## monoclinic O2Zr (space group P21/c), hydrogen interstitial neighboring zirconium-site yttrium, charge -1, spin 1/2, about C1 symmetry, nucleus: Zr with 7 O at 2.14 to 2.26 Å and 1 H at 2.35 Å, with the most spin
HSE06 results
remark: not checked against measurements; this charge is never the stable one; the sign means little, as η is near 1
quadrupolar coupling constant of ⁹¹Zr: 10.9 MHz
EFG asymmetry (V_xx − V_yy)/V_zz: 0.90

## HfO4Zr (space group Pc), hafnium-site silicon neighboring hafnium-site magnesium, polar orthorhombic phase, Hf and Zr in alternate (001) planes, charge -1, spin 1/2, about C1 symmetry, nucleus: Zr with 7 O at 2.10 to 2.22 Å, 2.15 Å from the atom with the most spin
DD-PBE0 on HSE06 geometries results
remark: this charge is never the stable one; the sign means little, as η is near 1
quadrupolar coupling constant of ⁹¹Zr: -18.7 MHz

## monoclinic HfO2, hafnium-site zirconium neighboring hafnium-site tantalum, charge 0, spin 1/2, about C1 symmetry, nucleus: Zr with 7 O at 2.04 to 2.28 Å, part of the defect, 3.4 Å from the atom with the most spin
HSE06 results
remark: not checked against measurements
quadrupolar coupling constant of ⁹¹Zr: -20.3 MHz
EFG asymmetry (V_xx − V_yy)/V_zz: 0.32